Computed values

- Al1 Ga1 In1 N3 [Imm2]: SCAN (remark: doubtful: it includes the strain energy of another functional's geometry) energy of formation -0.70 eV per atom
- Cd5S4Te [R-3m]: DFT-LDA energy of formation -0.51 eV per atom
- NbWCN [Pmn21]: r²SCAN (remark: doubtful: it includes the strain energy of another functional's geometry) energy of formation -0.68 eV per atom
- Al2 Bi3 Ga4 P3 [P-4m2]: SevenNet-0 (machine-learned potential) (remark: doubtful: it relaxed to a cell whose proportions differ from the given one's by over 8%) energy of formation -0.14 eV per atom
- InBGe [P63/mmc]: r²SCAN energy of formation 0.44 eV per atom
- Mg6 S7 Zn1 [R-3m]: GGA-PBEsol energy of formation -1.35 eV per atom
- Hf1 S1 Se1 [P-3m1], 38% unlike-species pairs, P-3m1 ordering: r²SCAN+D3(BJ) energy of formation -1.72 eV per atom
- Pb1 S1 Se1 Zn1 [Pmm2]: GGA-PBEsol energy of formation -0.42 eV per atom
- B1 Cr2 Mn1 [Pnma]: GGA-PBE energy of formation -0.18 eV per atom
- VTa2NbO8 [Pmmm]: GGA-PBEsol energy of formation -2.63 eV per atom
- Si6 Ti2 V1 [Fmmm]: GGA-PBE energy of formation -0.37 eV per atom
- Fe1 Nd2 O4 [I4/mmm]: GGA-PBE energy of formation -2.59 eV per atom
- low cristobalite (SiO<sub>2</sub>): r²SCAN+D3(BJ) (remark: doubtful: it includes the strain energy of another functional's geometry) energy of formation -3.05 eV per atom [measured: formation enthalpy = -909.5 kJ/mol, or -3.142 eV/atom (α-cristobalite, 298 K)]
- Ba1 Fe2 O6 Sn1 [R3]: SCAN (remark: doubtful: it includes the strain energy of another functional's geometry) energy of formation -2.02 eV per atom
- Ge1 Hf4 Si3 [Cmmm]: GGA-PBE energy of formation -0.47 eV per atom
- O6 Pb2 Sn1 Ti1 [Imm2]: GGA-PBEsol energy of formation -1.95 eV per atom